Simulation summary

formula; space group; system; functional; remark; result; lab value
AlSiS; R-3m; -; r2SCAN meta-GGA; -; surface energy of the lowest termination of the easiest face 0.03 J/m²; -
yttrium borate; Cmcm; -; HSE06 hybrid DFT; -; computed least direct gap 7.12 eV; -
cubic perovskite RbVF3; -; -; r2SCAN+U; not an altermagnet; "spin polarisation of a current along its best direction 0.00 %; largest altermagnetic splitting 0.00 eV; mean altermagnetic splitting 0.000 eV"; -
AgRhS2; P21/m; -; the RPA on a reaction (on r2SCAN's orbitals); -; energy to give off solid S by the RPA 0.42 eV per S atom; -
(110) Gd3Ni6Ga2 surface; Im-3m; -; r2SCAN meta-GGA; -; surface energy 1.37 J/m2; -
Fe3Co4Ge2; P-3m1; -; r2SCAN+DMFT at 600 K with a fixed double counting, paramagnetic; -; "paramagnet's gap by DMFT 0.0 eV; largest instantaneous local moment along one axis by DMFT 2.76 μB; paramagnet's largest lasting local moment along one axis by DMFT 2.55 μB"; -
Sr3V2O7; I4/mmm; -; r2SCAN+U; -; "shear modulus 88 GPa; Young's modulus 221 GPa"; -
Cu2CdSnTe2S2; C2; -; r2SCAN+rVV10; -; "density 5.62 g/cm³; energy above competing phases 38 meV/atom; cohesive energy 3.37 eV/atom"; -
Ca3Ge; Pm-3m; -; r2SCAN meta-GGA; -; formation energy -0.37 eV/atom; -
Ti3TaGa2N2; P3m1; -; r2SCAN meta-GGA; -; "shear strain at the peak stress 11 %; ideal shear strength of the (001) planes along a 11.86 GPa"; -
Sc2BeSi; P21/m; -; r2SCAN meta-GGA; -; "density 2.99 g/cm³; energy above competing phases 74 meV/atom; cohesive energy 4.66 eV/atom; states at Fermi level 0.62 per eV per atom"; -
Co4ZnSi3; R3; transition: Curie; r2SCAN linear response; -; "mean-field Curie temperature by linear response 328 K; Curie-Weiss temperature by linear response 328 K; magnon bandwidth by linear response 494 meV; spin-wave stiffness by linear response 450 meV Å²"; -
stoiberite (Cu5V2O10); -; -; r2SCAN+U+rVV10; -; "largest atomic moment 0.70 μB; magnetisation 0.00 T; lead of parallel spins over the best other order -8 meV per magnetic atom"; -
GdFeAl4; Pmma; -; r2SCAN meta-GGA; -; "density 5.15 g/cm³; energy above competing phases 43 meV/atom; cohesive energy 4.23 eV/atom; states at Fermi level 0.46 per eV per atom"; -
CuCrRhSe4; Imma; -; r2SCAN meta-GGA; -; "largest atomic moment 2.81 μB; magnetisation 0.20 T; size of the spin polarisation at Fermi level 12 %; lead of parallel spins over the best other order 10 meV per magnetic atom"; CuCrRhSe4 (spinel, Fd-3m): saturation moment per atom 0.3 μB
Sr3Ir4Si4; I-43m; -; r2SCAN meta-GGA; -; formation energy -0.87 eV/atom; -
Ca2Zn3Pb6; Cmcm; -; r2SCAN meta-GGA; -; magnetic moment 0.00 μB/atom; -
Ti4GaC2; Cmcm; -; r2SCAN meta-GGA; -; formation energy -0.81 eV/atom; -
Mn2Rh; Cmcm; -; r2SCAN meta-GGA; -; "density 8.42 g/cm³; energy above competing phases -29 meV/atom; cohesive energy 4.35 eV/atom; states at Fermi level 0.45 per eV per atom"; -
(150) HfTiZnN surface; Cmcm; -; r2SCAN meta-GGA; -; surface energy 1.80 J/m2; -
Th2Fe17; R-3m; -; r2SCAN meta-GGA; -; computed band gap 0.00 eV; -
Fe3B2; P4/mbm; -; DFT (PBEsol); -; bulk modulus 261 GPa; -
chromium tantalate; I41md; -; r2SCAN+DMFT on the frontier bands at 600 K, paramagnetic; -; lasting local moment by DMFT on the frontier bands 3 μB; -
Mg4ZnO5; C2/m; -; r2SCAN meta-GGA; -; "shear modulus 119 GPa; Young's modulus 291 GPa"; -